Calculated properties

Task: estimate the r2SCAN result for a cubic ZrCuGa(110) slab in F-43m, no. 216 (10.5 Å thick).
Answer: surface energy 2.09 J/m2

Q: What does r2SCAN+SOC give for a Sb_Ge center (9-fold site) in orthorhombic Y5Ge6 in Cmmm, no. 65 (site fraction 1/18)?
A: The density of states within about 0.4 eV of the Fermi level is 0.412 states/eV per atom.

Q: What does HSE06 give for a tetragonal Li6S2Se(101) slab in I4/mmm, no. 139 (7.9 Å thick)?
A: The calculated smallest direct gap is 4.274 eV.

Task: estimate the PBEsol result for a (001)-cut slab of SrMgZn (ca. 8 Å thick, in the ordered crystal's own setting, outermost Sr sites occupied by Eu).
Answer: mean distance to the nearest neighbour 3.012 Å, height between the outermost atoms 5.227 Å and distance from a replaced site to the nearest atom of the rest of the film 3.315 Å

Q: What does PBEsol give for a neutral Ru_Fe center in hexagonal Ta2RuFe3 in P63/mmc, no. 194 (36-atom cell, chemical potentials of the pure elements) (remark: doubtful)?
A: The formation energy is 0.27 eV.

Task: estimate the HSE06 result for IrPd in Fddd.
Answer: volume 14.2 Å³/atom

Task: estimate the v2-sregTM result for a neutral Ba_i center in orthorhombic BaCaPd10 in Pmmm, no. 47 (simulation box of 24 atoms).
Answer: density of states within about 0.4 eV of the Fermi level 0.767 states/eV per atom

Q: What does LDA give for a rhombohedral Mo4C3(11-20) slab in R3m, no. 160 (4.5 Å thick)?
A: The density of states within about 0.2 eV of the Fermi level is 0.593 states/eV per atom.

Q: What does HSE06 give for Ga substituting for Mg in KMgTlSiTe4 in I222 (1 in 4)?
A: The substitution energy is 1.99 eV.

Task: estimate the HSE06 result for Al substituting for Si (next to 2 Hf, 2 Mo and 2 Pt) in HfMoPt4Si6 in Pm (1 in 12).
Answer: substitution energy 0.49 eV

Q: What does PBEsol give for the (110) surface of MnPtCuAl in F-43m (4.2 Å film)?
A: The surface energy is 1.68 J/m2.

Q: What does PBEsol give for a (110)-cut slab of TiAuZn2 (approximately 9 Å thick, with Cd on the outermost Zn sites)?
A: The mean distance to the nearest neighbour is 2.650 Å, the height between the outermost atoms is 8.164 Å and the distance from a replaced site to the nearest atom of the rest of the film is 2.759 Å.